Formula	Symmetry	Case	Functional	Remark	Result
gaseous RhS⁺	-	quintet, cation of: rhodium monosulfide	r²SCAN-D4//ωB97X-D3(BJ)	the triplet is spin-contaminated, so the true gap may differ much	triplet energy relative to the quintet (without ZPE) 0.28 eV
BC_ad → B_ad + Cad on iridium (111)	-	-	rev-vdW-DF2	not checked against measurements	reaction energy for separately adsorbed reactants and products -0.36 eV
pristine RuAl (110) facet	-	surface Ru atom (bonded to 6 Al and 4 Ru, and to 2 Cl and Mo of the adsorbate; 0.4 Å above the adsorbate-free surface's top heavy atom) beside intact adsorbed MoOCl4, θ = 1.00 nm⁻²	r²SCAN on r²SCAN+rVV10 geometries	at best metastable, as a reacted form is lower	ground-state q_Bader(Ru) -1.04 e; atoms-in-molecules (AIM) charge on Ru with the core vacancy present and its charge counted -1.00 e
otherwise H-covered Ge(001)-2×1, with its top layer of Si	-	reaction Cl* + H* → HCl(g) (recombinative desorption) with one atom from each of two neighbouring top atoms that aren't dimerised (SiH-Cl and SiH-H), 2.56 nm² cell	ωB97M-V//r²SCAN+rVV10	not checked against measurements	reaction energy ΔEr to the isolated products 1.13 eV; ΔE(ads. products), pre-desorption reaction energy 0.98 eV; desorption energy E_des (gaseous product) 0.15 eV
the gas-phase dissociation BeBr2⁻ → BeBr⁻ + Br	-	-	ωB97M-V//ωB97X-D3(BJ)	not checked against measurements	dissociation energy at 0 K 3.87 eV
Ce-doped t-ZrO₂ (P42/nmc, 3.12% Ce on cation sites)	-	zero pressure, one Zr₃₁CeO₆₄ SQS	r2SCAN meta-GGA	the same calculation in r2SCAN+rVV10 missed its lab check	total energy relative to the ferroelectric orthorhombic phase (Pca21) 25.3 meV per formula unit
Ru(0001) surface covered by a quarter monolayer of oxygen on hcp sites in a (2×2) pattern	-	aniline adsorbed, surface cell area 1.01 nm², p = 10 Pa	transition-state theory on rev-vdW-DF2//r²SCAN+rVV10	not checked against measurements	lg θeq for molecular adsorption at 250 °C, with no reactions considered -0.2
P + Fe system (two neutral atoms in free space)	-	most stable electronic state found, plus sign indicates excess positive charge on the Fe side	scalar-relativistic r²SCAN	-	electric dipole moment at an internuclear distance of 1.8 Å 3.16 D; electric dipole moment at an internuclear distance of 2 Å 3.65 D
LaF₃(0001)	-	ligand transfer F* + AlCl(CH3)2 → CH3* + AlFCl(CH3), which hands CH3 to a top La atom (originally bonded to 9 F), 1.33 nm² surface cell	r²SCAN+rVV10	not checked against measurements	adsorption energy of the reactant in the initial state, negative when bound -1.94 eV; ΔE (separated reactants → separated products) 1.04 eV; energy change from the separated reactants to the products as adsorbed, desorption not included 0.08 eV; desorption energy of the product molecule 0.96 eV
oxygen vacancy with 2 incorporated fluorine atoms near the interface of amorphous HfO₂ on amorphous In₃GaZn₂O₈	-	0.5 angstroms inside the In₃GaZn₂O₈ (amorphous) from interface 2	HSE06 hybrid DFT	one site in one model; not checked against measurements	total detachment energy of 2 F to free atoms at unchanged charge state 0 9.97 eV
the gas-phase dissociation Al(tBu)Cl2 → Al(tBu)Cl + Cl	-	-	PBE0-D3(BJ)//ωB97X-D3(BJ)	not checked against measurements	bond dissociation energy (BDE) at 0 K 4.91 eV
Ga dangling bond (backed by three As) with Si in place of the Ga near the interface of Al2O3 on In0.5Ga0.5As(110)	-	0.8 Å deep in In₀.₅Ga₀.₅As from interface 2, the bottom (110) face of In₀.₅Ga₀.₅As in contact with Al₂O₃	HISS	one site in one model; the same calculation in HSE06 missed its lab check	trap energy ET − EV for the +2/+1 transition, with respect to the In₀.₅Ga₀.₅As valence band 0.19 eV; trap energy ET − EV for the +1/0 transition, with respect to the In₀.₅Ga₀.₅As valence band 0.76 eV
amorphous InGaZnO_x (In/Ga/Zn molar ratio 5/1/6)	-	O atom (bonded to 2 In and 2 Zn; 3.11 Å from the defect) at interstitial H (charge +1; as a hydroxyl; nearest metals Zn at 2.4 Å, Zn at 2.6 Å, In at 2.7 Å, In at 2.9 Å and Zn at 3.0 Å)	r2SCAN meta-GGA	such values missed their lab check; a learned potential made the glass	C_Q(¹⁷O) -2.51 MHz; asymmetry parameter η of the electric field gradient tensor 0.77
third intermediate in the aqueous cleavage of the Si-O bond of SiF3-OSi(OH)3 (a cluster model of SiO2) by water (helped by H3PO4)	-	3 further explicit waters, etchant at 1 mol/L, associative path; at this point: adduct	ωB97M-V/SMD//B3LYP-D4	-	Wiberg bond index (WBI) for the Si-O bond to the departing group 0.36; IAO net charge q(Si) of the central atom 1.97 e; IAO charge on the leaving O -0.84 e
(100) face of silicon, 2×1 reconstructed and covered with one hydrogen per dimer atom, after 0.8 hydrogen atoms per square nanometer are swapped for fluorine	-	recoil ejection of SiF from the surface, single trajectory, recoil energy 8.685 eV, whole SiF group kicked along the outward surface normal, 3 Si–Si bonds to the surface, group's Si atom 1.51 Å below the topmost atom, 1.18 nm² cell, 0 K	r²SCAN molecular dynamics	-	ΔE_pot at 8.8 fs 0.97 eV; ΔE_pot at 19.3 fs 3.01 eV; ΔE_pot at 31.3 fs 4.76 eV; ΔE_pot at 44.8 fs 5.49 eV; ΔE_pot at 61.3 fs 5.71 eV; ΔE_pot at 80.8 fs 6.38 eV
SrAuIn	Pnma	DFT-r2SCAN optimised structure, b0 < a0 < c0	r²SCAN + spin-orbit coupling + Boltzmann transport with a constant relaxation time	the same calculation in r2SCAN missed its lab check on Hall coefficients for a constant mean free path; the mean Hall coefficient's sign depends on the scattering that is assumed	ordinary Hall coefficient R0 at 295 K in a weak field parallel to a (negative for electron-like carriers) 7.51 ×10⁻¹⁰ m³/C; weak-field ordinary Hall coefficient at 295 K with the magnetic field along the b axis -7.23 ×10⁻¹⁰ m³/C; RH (ordinary, B → 0, B ∥ c, T = 295 K, negative if electron-like) 3.33 ×10⁻¹⁰ m³/C; ordinary RH at 295 K (low-field limit, directional average, negative if electron-like) 1.20 ×10⁻¹⁰ m³/C
CH₃O(ads) → HCHO(ads) + H(ads) on HfSi(210) (Si termination, b < c < a setting)	-	-	r²SCAN+rVV10//rev-vdW-DF2	the same calculation in rev-vdW-DF2 missed its lab check	energy barrier for the surface reaction from the adsorbed initial state 1.48 eV
NH₃-aided aqueous reaction of water with the GeO₂ model cluster Ge(OH)₃-OGe(OH)₃ that breaks the Ge–O bond	-	with 3 extra explicit water molecules and 1 M etchant, via an associative route	ωB97M-V/C-PCM//B3LYP-D4	this method missed its lab check	ΔG of the reactant complex vs. separated reactants (25 °C) 9.2 kJ/mol; ΔG‡(TS1) vs. separated reactants (Ge–O formation + H transfer, 25 °C) 20.8 kJ/mol; free energy ΔG of the reaction intermediate referenced to infinitely separated reactants (adduct, 25 °C) -3.7 kJ/mol; Gibbs energy at 25 °C of the second transition state, where the germanium–oxygen bond breaks, referenced to infinitely separated reactants 31.4 kJ/mol; free energy of the product complex with respect to the isolated reactants at 25 °C 26.8 kJ/mol
H-covered InP(001)-2×2	-	reaction GaCH3(g) → GaCH3* (adsorption of a growth species), one H atom per surface dimer, 1.39 nm² supercell	RPBE//r²SCAN+rVV10	not checked against measurements	adsorption energy E_ads (negative if bound) -0.16 eV
an isolated pair of neutral V and Se atoms	-	lowest electronic state found, relative to the separate atoms	scalar-relativistic Hartree-Fock	not checked against measurements	interaction potential at an internuclear distance of 0.6 Å 732.0 eV; interaction potential at an internuclear distance of 0.7 Å 448.1 eV; interaction potential at an internuclear distance of 0.8 Å 286.0 eV; interaction potential at an internuclear distance of 0.9 Å 183.9 eV; interaction potential at an internuclear distance of 1 Å 116.5 eV; interaction potential at an internuclear distance of 1.1 Å 75.04 eV
moly disilicide	I4/mmm	unsupported Ø 1.26 nm nanowire with [100] axial orientation, made, 30 atoms per unit cell, composition Mo₁₀Si₂₀, T = 300 K, transport along the wire axis	RPBE on rescaled r²SCAN geometries	not checked against measurements	G_ball 5.39 G₀; ballistic conductance normalised to cross-sectional area 0.328 ×10¹⁵ S/m²; Sharvin conductance per unit area relative to the bulk value 2.94; conductivity ratio σ/σ_bulk assuming equal, constant relaxation times 1.59
the reaction Mo(NH3)F4* → Mo(NH2)(HF)F3* on Mo/N-terminated β-Mo2N(001)	-	-	RPBE//rev-vdW-DF2	-	energy barrier for the surface reaction from the adsorbed initial state 1.18 eV
gas-phase formation of Nb(OOH)F₄ and HF from NbF₅ and H₂O₂ by protonolysis	-	-	PBE0-D3(BJ)//ωB97X-D3(BJ)	the same calculation in ωB97M-V missed its lab check on transition metals' reaction enthalpies	ΔH of reaction at 298 K 9.0 kJ/mol
amorphous SiO₂ with 4.1 OH groups/nm²	-	C atom (in C6H14NSi; bonded to 2 H and 2 C; one of 2 alike) of the adsorbed product of the step O-H* + SiMe3(NC4H8) → O-SiMe2(NC4H8)* + CH4, θ = 0.69 nm⁻²	r²SCAN+rVV10	one small patch, and a learned potential made the glass; the surface is metastable, as it has a lower form; the product may have lower forms	bond length d(C-H) 1.09 angstrom; r(C-C) 1.53 angstrom; height relative to the topmost heavy atom of the surface before adsorption -0.6 angstrom